Computed values

| Crystal | Symmetry | Case | Functional | Result |
|---|---|---|---|---|
| Hf2Ru2Rh4B | I4/mmm | - | DFT (r2SCAN) | enthalpy of formation -0.8 eV per atom |
| thallium barium tantalum oxide TlBa2TaO6 | Fm-3m, cubic | - | r²SCANh | calculated min. direct gap 4.06 eV; crystal density 8.45 g/cm3; formation energy with respect to competing phases -42 meV atom⁻¹ |
| LiBaTeF | P4/nmm | - | hybrid DFT (HSE06) | magnetic moment 0.0 μB/atom |
| Na2CuPO4 | Pc, monoclinic | - | DFT (r2SCAN) | crystal density 3.39 g/cm3; formation energy with respect to competing phases 89 meV atom⁻¹; cohesive energy (E_coh) 4.57 eV per atom |
| Rb2CuVSe4 | Fddd | - | hybrid DFT (HSE06) | calculated min. direct gap 2.19 eV |
| ZnThN2 | Pna21 | - | DFT (r2SCAN) | crystal density 8.59 g/cm3; formation energy with respect to competing phases 146 meV atom⁻¹; cohesive energy (E_coh) 5.23 eV per atom |
| CeCdF6 | P21/m | no spin | DFT (r2SCAN) | crystal density 5.97 g/cm3; cohesive energy (E_coh) 4.72 eV per atom |
| AlSCl | P3m1, trigonal | - | hybrid DFT (HSE06) | calculated min. direct gap 5.07 eV |
| gadolinium carbide GdC4 | Immm, orthorhombic | - | DFT (r2SCAN) | crystal density 5.52 g/cm3; cohesive energy (E_coh) 6.97 eV per atom; Fermi-level density of states 0.19 per eV per atom |
| RbLu(CO3)2 | P2_1/m, monoclinic | - | PBE0 | enthalpy of formation -2.2 eV per atom |
| potassium lutetium sulfide | P6_3/mmc, hexagonal | - | DFT (r2SCAN) | shear modulus μ 32 GPa; E 80 GPa |
| titanium vanadium silicide Ti3V2Si3 | P6_3/mcm, hexagonal | - | DFT (r2SCAN) | volume 14 Å^3/atom |
| Ra2VSi2O7Cl | P4bm, tetragonal | - | r²SCAN+U | crystal density 5.73 g/cm3; formation energy with respect to competing phases 8 meV atom⁻¹ |
| Ca4FeO5 | Cm | - | r²SCAN+U | volume 13 Å^3/atom |
| cobalt osmium fluoride CoOsF6 | R-3, rhombohedral | - | r²SCAN+U | calculated VBM–CBM gap 0.7 eV |
| U-Pt-Sn compound UPt2Sn2 | P4/nmm, tetragonal | - | DFT (r2SCAN) | calculated VBM–CBM gap 0.0 eV |
| CaIn2Pb2 | Cmmm | - | r²SCAN+rVV10 | volume 27 Å^3/atom |
| Mg4Co2GeO8 | I4/mmm | - | r²SCAN+U | enthalpy of formation -2.4 eV per atom |
| Cd3AsAt3 | Amm2 | - | the RPA on the volume (on PBEsol's orbitals) | V_RPA 38.00 Å^3/atom |
| RbTiCuAs2 | I-4m2 | - | DFT (r2SCAN) | enthalpy of formation -0.8 eV per atom |
| Re6BeB2 | Pbcn | - | DFT (r2SCAN) | shear modulus μ 174 GPa; E 452 GPa |
| MnHPO4·H2O | Ama2, orthorhombic | - | DFT (PBEsol) | crystal density 2.89 g/cm3 |
| Cu2SiSe2S | Cc, monoclinic | - | hybrid DFT (HSE06) | volume 20 Å^3/atom |
| lithium osmium tantalum oxide Li2OsTaO6 | Pc, monoclinic | - | DFT (r2SCAN) | crystal density 7.86 g/cm3; formation energy with respect to competing phases 15 meV atom⁻¹; cohesive energy (E_coh) 5.84 eV per atom |
| rubidium vanadium chloride Rb2VCl6 | I4/mmm, tetragonal | - | r²SCAN+U | volume 27 Å^3/atom |
| GaAlP2 | Pmn21 | - | r²SCANh | enthalpy of formation -0.6 eV per atom |
| niobium oxydichloride | C2, monoclinic | - | DFT (PBE) | crystal density 3.06 g/cm3; formation energy with respect to competing phases -43 meV atom⁻¹; cohesive energy (E_coh) 5.10 eV per atom |
| YZrO2N | P6_3cm, hexagonal | - | hybrid DFT (HSE06) | calculated min. direct gap 3.23 eV |
| orthorhombic LaYO3 | Pnma | - | DFT (PBE) | volume 15 Å^3/atom |
| TlSi2BTe6 | P1, triclinic | - | HSEsol | volume 30 Å^3/atom |
| Zn3MnS4 | I-42m | - | DFT (r2SCAN) | magnetic moment 0.0 μB/atom |
| CuGaSi2As4 | I-42m, tetragonal | - | r²SCAN+rVV10 | volume 21 Å^3/atom |